First-principles data

| formula | space group | functional | remark | result |
|---|---|---|---|---|
| tetragonal Ce₂ILaO₄ | P4/mmm | r2SCAN+U | - | me* 1.40 m₀ |
| Tl2Ba2Ca3Cu4O12 | I4/mmm | r2SCAN+U | - | modulus of the Cu atomic spin moment with SO coupling 0.55 Bohr magnetons |
| NaTl3Np2Te6 | C2/m | r2SCAN+rVV10 shifted to the HSE06 gap | - | refractive index along the b axis at 589 nm 3.10; refractive index at 589 nm nearly parallel to a* 3.05; n at 589 nm along the indicatrix axis 5° from the crystallographic c axis 3.20 |
| monoclinic InNb₃O₉ | P2₁ | r²SCAN | - | me* 1.20 m₀ |
| monoclinic Nd₂NpRb₂S₆ | C2/m | r2SCAN+rVV10 | - | hole mass along the a-axis 3.5 m₀; m*h,b 45 m₀ |
| orthorhombic CuFe₂Rh | Cmmm | r²SCAN | - | lightness in the CIE L*a*b* color space 82; colour parameter a* 0.00; b* (CIELAB color) 2; chroma in the CIE L*a*b* colour space 2 |
| orthorhombic Au₅Pd₆Zr | Cmmm | r²SCAN | - | real permittivity ε′ at 633 nm -0.87; imaginary dielectric function ε2(633 nm) 26 |
| tetragonal As₄CuIr₃La₂ | P-4m2 | r²SCAN | - | lightness in the CIE L*a*b* color space 67; colour parameter a* 5; b* (CIELAB color) -3; chroma in the CIE L*a*b* colour space 6 |
| trigonal F₉Li₂Rb₃Zn | P-3m1 | r²SCAN | - | magnitude of e²qQ/h at the Zn site 0.725 MHz; max. NQR freq. (Zn) 0.218 MHz |
| monoclinic IO₆Sb₄ | C2/m | r2SCAN+rVV10 | elastically unstable | single-crystal elastic constant C44 0.4 GPa; single-crystal elastic constant C55 19.4 GPa; single-crystal elastic constant C66 7.7 GPa; single-crystal elastic constant C15 2.1 GPa; single-crystal elastic constant C25 5.3 GPa; single-crystal elastic constant C35 10.0 GPa |
| monoclinic C₁₉H₁₂INO | P2₁ | r2SCAN+rVV10 shifted to the HSE06 gap | - | long-wavelength limit of the optical refractive index n∞ 1.95; high-frequency dielectric constant ε∞ 3.81; 589 nm refractive index 2.06; long-wavelength birefringence 0.047; Δn(589 nm) 0.058; Abbe number 10 |
| tetragonal Zn₃Zr₂ | P4/mbm | r²SCAN | - | first-neighbor distance r(Zn–Zn) 2.46 Å; Zr–Zn nearest-neighbor distance 2.76 Å |